ωB97M-V//ωB97X-D3(BJ) gives the gas-phase dissociation MnCp(C2H4)(CO)2⁺ → MnCp(CO)2 + C2H4⁺ (remark: not checked against measurements; the double hybrid and the other functionals disagree; a ground state's spin is unsure) a ΔE$_{diss}$(0 K) of 4.65 eV.
r2SCAN molecular dynamics gives the recoil ejection of GeBr from the surface of bromine-modified germanium (100) (starting surface: clean, p(2×2) asymmetric dimers, amount added: 1.6 atoms/nm²) (COM kick to GeBr along the outward normal, E$_{recoil}$ = 6.775 eV, 3 Ge-Ge bonds to slab, group's Ge at depth 2.18 Å from topmost atom, A$_{cell}$ = 1.28 nm², T = 0 K, one run) a magnetisation integrated within the GeBr group's atomic spheres at t = 214.81 fs of 0.26 μB and a magnetisation integrated within the GeBr group's atomic spheres at t = 286.25 fs of 0.34 μB.
PBEsol ΔSCF on r2SCAN geometries predicts that Be on Ga's site next to P on N's site in wurtzite GaN in P63mc (charge +1, atom: Be with 3 N at 1.68 to 1.73 Å and 1 P at 2.14 Å, part of the defect) (remark: such values missed their lab check, which had only other elements) has a Be 1s XPS chemical shift vs. Be on the Ga site (q = -1) of 0.66 eV.
r²SCAN gives an In dopant on a N site (In$_{\mathrm{N}}$) in NTa$_{2}$ in No. 162 (most stable of the symmetry-inequivalent sites) a QTAIM atomic charge q(In) of -1.06 e, an In magnetic moment of 0 μB, a trace of the relaxation volume tensor of 24.7 Å³, a nearest In–Ta separation of 2.53 angstrom and a nearest In–N separation of 3.16 angstrom.
HSE06-D3(BJ)//r2SCAN+rVV10 predicts that the reaction Ti(OiPr)4 → Ti(OiPr)3* + OiPr* (dissociative adsorption) on pristine wurtzite ZnO(10$\bar{1}$0) (A = 1.34 nm² per surface cell) (remark: r2SCAN+rVV10 missed its lab check on barriers; a lower path may exist; crowded by its periodic images) has an activation energy from the adsorbed state of 0.96 eV, a ΔE$_{TS}$ with reactants at infinite separation as reference of -2.82 eV and a reverse barrier height E$_{b}$,rev of 0.12 eV.
PBE0-D3(BJ)/SMD//B3LYP-D4 predicts that the cleavage of the Mo–O bond by aqueous HF$_{2}$⁻ in the MoO$_{2}$(OH)-OMoO$_{2}$OH cluster model of MoO$_{3}$ (alternative path (not the lowest found) with the incoming ligand adding to the metal first, 6 extra explicit waters, 1 M etchant) (remark: this method missed its lab check; the metal has fewer neighbors than in many solids, so may react far more easily than its film; the metal may hold too few waters; ωB97M-V's barriers on metals are below measured ones; forms with a further bridge, which can be much lower, were left out) has a Gibbs energy of activation at 25 °C taken as the largest increase from the reactants or any preceding minimum of 31.9 kJ/mol.
r²SCAN predicts that a N–Sn defect pair (N$_{\mathrm{O}}$–Sn$_{\mathrm{Si}}$) in α-quartz O$_{2}$Si in No. 154 (ground-state configuration in each charge state) (remark: not checked against measurements) has a defect relaxation volume for q = 0 of 16.5 Å³.
PBEsol ΔSCF on r2SCAN+rVV10 geometries gives a Cl atom (bonded to Mo, and to Hf of the surface; accepting an H bond from O) of intact adsorbed MoO2Cl2 on monoclinic HfO$_{2}$(001) hydroxylated to 7.6 bridged OH groups/nm² (coverage 0.95 × 10¹⁴ cm⁻²) (remark: not checked against measurements) a Cl 2p3/2 BE shift (reference: Cl attached to Mo in MoO$_{2}$Cl$_{2}$ vapor) of -3.02 eV.
r2SCAN ΔSCF on r2SCAN+rVV10 geometries predicts that a surface Y atom (bonded to 6 O, and to Cl of the adsorbate; 1.5 Å below the adsorbate-free surface's top heavy atom; one of 4 alike) beside reacted HfCl4 (split into Cl3Hf (on O and Y) and Cl (on Y)) on hydroxyl-terminated bixbyite Y$_{2}$O$_{3}$(111) with 3.1 bridging OH groups per square nanometer (coverage 0.52 × 10¹⁴ cm⁻²) (remark: its lab check passed, but had no case like this; other products may be lower; less sure for a transition metal in a compound) has an Y 3d5/2 CLS relative to the substrate component of 0.44 eV, an Y 3d5/2 initial-state shift vs. the substrate line of 0.44 eV and a ΔBE_final(Y 3d5/2) vs. substrate peak of 0.00 eV.
r²SCAN gives an In atom (bonded to 6 O; 3.60 Å from the defect) at an O vacancy holding one H (charge -1; as H on metal; the missing O was bonded to 3 In; nearest metals In at 1.4 Å, In at 2.2 Å, In at 2.6 Å, In at 3.6 Å and Ga at 3.8 Å) in amorphous phase of In-Ga-Zn-O with 4:1:1 cation stoichiometry (remark: not checked against measurements; a learned potential made the glass; metals trap two of the electrons, and in HSE06 such forms are almost never as stable as charge +1; includes a lasting rearrangement of the glass; without the cell's charged background, about 0.2 eV higher per unit of positive charge; with the core hole its sign may differ) an initial-state contribution to the In 1s binding energy shift from the average over In atoms in the defect-free film of -0.53 eV and an initial-state In 1s core-level binding energy shift relative to the same atom in the defect-free structure of -0.01 eV.
DD-r2SCAN predicts that a N interstitial defect (N$_{\mathrm{i}}$) in zinc-blende AsGa (μ$_{tot}$(q = 0) = 1 μB, μ$_{tot}$(q = -1) = 0 μB) (remark: such values missed their lab check) has a Franck–Condon relaxation energy in charge state 0 after a vertical transition from charge state -1 of 0.39 eV, a Huang–Rhys factor on the q = 0 potential energy surface, starting from the q = -1 structure of 38, an effective phonon energy ħΩ in charge state 0, along the 0/-1 configuration coordinate of 10 meV, a Franck–Condon relaxation energy in charge state -1 after a vertical transition from charge state 0 of 0.44 eV, a Huang–Rhys factor on the q = -1 potential energy surface, starting from the q = 0 structure of 25 and an effective phonon energy ħΩ in charge state -1, along the 0/-1 configuration coordinate of 17 meV.
r2SCAN ΔSCF on r2SCAN+rVV10 geometries predicts that a C atom (bonded to 2 O and C) of intact adsorbed acetic acid on bare Cu(100) (coverage 0.99 per nm²) has a C 1s core-level binding energy (CLBE, Fermi-level reference, aligned to one measured peak) of 287.85 eV.
r2SCAN+rVV10 predicts that the band of the C-N stretch of NH bonded to C and Si (mixed with the rock of CH3 bonded to C; Si-N stretch of NH bonded to C and Si; one mode per cell) at the reacting site before the step O-SiH2(NHtBu)* + H2O → O-SiH2(OH)* + tBuNH2 (earlier: SiH2(NHtBu)2 binds at O-H and loses NHtBu as tBuNH2) on amorphous InGaZnO$_{4}$ with 6.9 OH/nm² (in-plane cell area of 1.2 nm²) (remark: not checked against measurements; one small patch, and a learned potential made the glass) has an integrated IR absorption intensity per cell, polarised along the surface normal of 7.7 km/mol.
RPBE//rev-vdW-DF2 predicts that the reaction Co(EtCp)2* → Co(cyclo[C(CHCH3)CHCHCHCH])(EtCp)* + H* on Si-terminated CoSi2(111) precovered with 4.0 CH3 per nm² (in-plane cell area 1.49 nm²) (remark: any barrier to entering the layer is left out) has an apparent activation barrier, referenced to the gas-phase reactant of 1.52 eV.
HSE06 on r2SCAN geometries predicts that an In atom (bonded to 5 O at 2.06 to 2.18 Å) in amorphous phase of In-Ga-Zn-O with 1:3:6 cation stoichiometry (undefected host, quenched structure no. 8) (remark: such values missed their lab check, which had only other elements; a learned potential made the glass) has a QCC C_Q for In-115 of 318 MHz.
harmonic transition-state theory on rev-vdW-DF2 predicts that transfer of the cyclo-CCHCHCHCHCH ligand from the Ru adatom of Ru(cyclo-CCHCHCHCHCH)* to the Ru(10$\bar{1}$5) surface (remark: this method missed its lab check on barriers; an adsorbate's ring lies on the surface, and has nearly left its metal; no saddle, and the path may rise further) has a log₁₀ of the forward rate constant k$_{f}$ (s⁻¹) at 200 °C of 9.4, a log₁₀ of the forward rate constant k$_{f}$ (s⁻¹) at 300 °C of 9.9 and a log₁₀ of the forward rate constant k$_{f}$ (s⁻¹) at 400 °C of 10.3.
harmonic transition-state theory on RPBE//rev-vdW-DF2 predicts that the fragmentation of adsorbed SiCl$_{4}$ into adsorbed SiCl$_{3}$ and one chlorine adatom on the Si-terminated (112) face of tetragonal MoSi$_{2}$ with silicon predeposited at an areal density of 16.9 atoms/nm² (in-plane cell area 1.24 nm²) (remark: the surface itself rearranges; the layer rearranges into a lower form than its reference; the layer has a lower arrangement that the search missed; counts from the reactant's rearranged layer; DFT didn't follow the whole path; may be too fast, as any rise to the separated fragments isn't counted; the reactant is unbound in this method, so this means little) has a log₁₀ of the forward rate constant k$_{f}$ (s⁻¹) at 200 °C of 9.2, a log₁₀ of the forward rate constant k$_{f}$ (s⁻¹) at 300 °C of 9.7 and a log₁₀ of the forward rate constant k$_{f}$ (s⁻¹) at 400 °C of 10.1.
r2SCAN+rVV10//rev-vdW-DF2 predicts that RhCl(CO)$_{2}$* → RhCl(CO)* + CO* on CH$_{3}$-precovered Rh(111) (6.0 CH$_{3}$/nm²) (in-plane cell area 1.01 nm²) (remark: the same calculation in rev-vdW-DF2 missed its lab check on clean surfaces' barriers; the barrier may be too high, as the path starts above the reactants' lowest state; the layer rearranges into a higher form than its reference, and a lower one may exist; the search may have missed a lower arrangement of the layer; any barrier to entering the layer is left out; the slab's lower magnetic state isn't used) has an apparent activation barrier, referenced to the gas-phase reactant of -3.24 eV.
r²SCAN predicts that a Si–Si defect pair (Si$_{\mathrm{La}}$–Si$_{\mathrm{La}}$) in hexagonal La$_{2}$O$_{3}$ (charge 0, C1 but nearly Cs symmetry, local vibrational mode: the 6th highest of 6, mainly a stretch of O-Si) has a normalized kinetic energy distribution (KED) weight in the mode for a neighboring O atom 1.72 Å away from the defect's Si of 0.57, a modal KE fraction on the defect Si with the larger d$_{min}$(Si–O) of 0.36, a normalized kinetic energy distribution (KED) weight in the mode for a neighboring O atom 1.81 Å away from the defect's Si of 0.02 and an inclination of the vibrational motion to the crystallographic c direction for the defect silicon whose closest oxygen is farther away of 52 degrees.
HSE06 on r2SCAN geometries gives bulk BAs (F-43m) in which Se substitutes for 3.12% of the As (N_Se = 1.1×10²¹ cm⁻³) (neutral dopants on a regular lattice, r2SCAN cell of the dopant-free crystal, SOC off) (remark: this method missed its lab check) a calculated doped-minus-undoped band gap difference using the host-like band edges of -0.037 eV.
LAK on r2SCAN geometries gives an O atom (bonded to 2 Ga and 1 Zn; 2.84 Å from the defect) at an O vacancy holding one H (charge +1; as H on metal; the missing O was bonded to 1 Ga and 2 Zn; nearest metals Zn at 2.0 Å, Ga at 2.1 Å, Zn at 2.3 Å, Ga at 2.9 Å and Ga at 3.2 Å) in gallium zinc oxide (amorphous, 1 Ga per 1 Zn) (remark: such values missed their lab check; a learned potential made the glass) an electric quadrupole coupling constant C_Q of the O-17 nucleus of 3.96 MHz.
ωB97M-V/C-PCM//B3LYP-D4 with no outer waters and a literature proton hydration energy gives the aqueous [TiF$_{4}$(H$_{2}$O)$_{2}$]⁰/⁻ redox couple (remark: the same calculation in ωB97M-V/SMD missed its lab check) a standard-state reduction potential referenced to SHE of -0.31 V.
r2SCAN + Boltzmann transport with a constant relaxation time gives NiSe$_{7}$Ta$_{2}$ in No. 12 (DFT-r2SCAN optimised structure, b$_{0}$ < a$_{0}$ < c$_{0}$) (remark: this method missed its lab check on Hall coefficients for a constant mean free path; without dispersion, so weakly bound layers or chains may lie too far apart; so anisotropic that a polycrystal's value can lie far from the mean) a directionally averaged low-field Hall coefficient R$_{0}$ at T = 295 K of 44.9 ×10⁻¹⁰ m³/C.
r²SCAN predicts that In interstitial in a-La$_{2}$O$_{3}$ (in the 0 charge state, mean over the most stable site of each cell) (remark: a learned potential made the glass; charge or spin leaves the guest in some cells) has a Bader effective charge of In, positive for electron loss of 0.32 e and a total spin magnetic moment of 1 μB.